DFT results

Calculations on ZrNbMn in Imma (uniaxial strain ∥ [001]: +1.6%) with SCAN yield a density of states within about 0.2 eV of the Fermi energy of 0.837 states/eV per atom, a spin polarization around the Fermi energy of -8.90 % and a largest on-site spin moment of 2.322 μ_B.
Calculations on Hf4VCN4 in R3m (at the lattice parameters of Hf4ZrCN4) with TPSS yield a density of states within about 0.2 eV of the Fermi energy of 0.486 states/eV per atom, a spin polarization around the Fermi energy of 45.59 % and a largest on-site spin moment of 1.639 μ_B.
With MS2, we obtain for PtHg2 in P4/mmm a density of states within about 0.2 eV of the Fermi energy of 0.323 states/eV per atom and an average electron speed at the Fermi level of 9.456 10⁵ m/s.
With RPBE, we obtain for Ta2ZnGe in Pmmm a density of states within about 0.2 eV of the Fermi energy of 0.477 states/eV per atom and an average electron speed at the Fermi level of 5.135 10⁵ m/s.
Calculations on CsCl-type RuSi in Pm-3m (+2% biaxial strain in the (001) plane) with r2SCAN yield a density of states within about 0.2 eV of the Fermi energy of 0.116 states/eV per atom, a strain energy of 17.60 meV atom⁻¹ and an average in-plane stress (σxx + σyy)/2 (tensile > 0) of 11.42 GPa.
Calculations on ScTaAl2As2 in F222 with LDA yield a density of states within about 0.2 eV of the Fermi energy of 0.442 states/eV per atom.
With r2SCAN, we obtain for HgZnSb in P4/nmm (remark: doubtful) a density of states within about 0.2 eV of the Fermi energy of 0.267 states/eV per atom.
With PBE, we obtain for FeCo2Te4 in C2/m (at 5 GPa) a density of states within about 0.2 eV of the Fermi energy of 0.640 states/eV per atom, a spin polarization around the Fermi energy of -5.26 % and a largest on-site spin moment of 0.747 μ_B.
With PBEsol, we obtain for SbO2 in P42/mnm a density of states within about 0.2 eV of the Fermi energy of 0.321 states/eV per atom and an E − E(C2/c) of 187.5 meV atom⁻¹.
With PBE, we obtain for SiC in Cm (uniaxial strain ∥ [010]: +1.6%) a density of states within about 0.2 eV of the Fermi energy of 0.192 states/eV per atom, a strain energy of 2.037 meV atom⁻¹ and an axial stress under uniaxial loading (tensile positive) of 3.600 GPa.
With WC, we obtain for Ni3Cu3Sn2 in Pmm2 (external pressure of 6 GPa) a density of states within about 0.2 eV of the Fermi energy of 0.514 states/eV per atom.
With LDA, we obtain for Fe3Co3AsP2 in Pm a density of states within about 0.2 eV of the Fermi energy of 0.795 states/eV per atom, a spin polarization around the Fermi energy of -74.86 % and a largest on-site spin moment of 2.007 μ_B.
With PBEsol, we obtain for Pt3PdSi4 in Pm ((100) biaxial strain, ε∥ = +3.6%, ε⊥ = 0) a density of states within about 0.2 eV of the Fermi energy of 0.270 states/eV per atom, a strain energy of 45.95 meV atom⁻¹ and an average in-plane stress (σxx + σyy)/2 (tensile > 0) of 12.50 GPa.
When PtMn (P4/mmm) at ambient pressure is measured, the ordered moment is 4.3 μB (for Mn, neutron diffraction). Calculations on B2 PtMn (external pressure of 10 GPa) with MS2 yield a density of states within about 0.2 eV of the Fermi energy of 0.502 states/eV per atom, an average electron speed at the Fermi level of 6.646 10⁵ m/s, a spin polarization around the Fermi energy of -33.71 % and a largest on-site spin moment of 3.824 μ_B.
Calculations on Li4Tl2CSe in R-3m with PBE yield a density of states within about 0.2 eV of the Fermi energy of 0.273 states/eV per atom.
With r2SCAN, we obtain for ZrTiN2 in P4/mmm (+2.4% biaxial strain in the (001) plane) a density of states within about 0.2 eV of the Fermi energy of 0.440 states/eV per atom and an average electron speed at the Fermi level of 7.015 10⁵ m/s.